Computed values

At the SevenNet-l3i5 (machine-learned potential) level, AuPd₂V [P4/mmm] shows an atomic volume of 15.7 Å3/atom.

According to GGA-PBEsol, Ca2IrGaN [P4/mmm] has an atomic volume of 18.5 Å3/atom.